transition-state theory on r²SCAN+rVV10 gives tricarbonyl(cycloheptatriene)molybdenum adsorbed on methylated amorphous SiO₂ with 2.8 × 10¹⁴ Si-CH₃/cm² and 1.4 × 10¹⁴ OH/cm² (SiOCH model) (at a gas pressure of 10 Pa, in a 1.45 nm² simulation cell) (remark: not checked against measurements; one patch of a glass that a learned potential made; the slab may have a lower form) a log10 of the equilibrium fractional coverage by the intact molecule, ignoring reactions (250 °C) of -7.5.
harmonic transition-state theory on optB88-vdW//rev-vdW-DF2 predicts that the reaction NH₂* + O* → NH* + OH* on Si-terminated C54-TiSi₂(111) (remark: the same calculation in rev-vdW-DF2 missed its lab check on barriers; the surface itself rearranges) has a log10 of the forward rate constant in s⁻¹ (200 °C, per site at unit coverages) of 4.6, a log10 of the forward rate constant in s⁻¹ (300 °C, per site at unit coverages) of 6.0, a log10 of the forward rate constant in s⁻¹ (400 °C, per site at unit coverages) of 7.0 and a log10 of the backward rate constant in s⁻¹ (300 °C, per site at unit coverages) of 10.8.
transition-state theory on HSE06-D3(BJ)//r²SCAN+rVV10 gives HfCl4 adsorbed on a full inhibitor layer of HCOOH (bound by HCOOH + OH* → CHO2* + H2O; 6.7 per nm²), less one molecule per cell, on a-HfO₂ with an OH site density of 6.7 sites/nm² (lateral cell area: 1.19 nm²) (remark: not checked against measurements; one patch of a glass that a learned potential made; with estimated vibrations) a Arrhenius activation energy of molecular desorption (250 °C) of 1.37 eV, a log10 of the rate constant of molecular desorption in s⁻¹ (150 °C) of 1.9, a log10 of the rate constant of molecular desorption in s⁻¹ (250 °C) of 5.0 and a log10 of the rate constant of molecular desorption in s⁻¹ (350 °C) of 7.1.
optB88-vdW//rev-vdW-DF2 predicts that CH₃C(CH)CH* → CH₃C(C)CH* + H* on Al/Sc-terminated Al₃Sc(111) (remark: not checked against measurements) has a reaction energy (each species adsorbed separately) of 0.45 eV.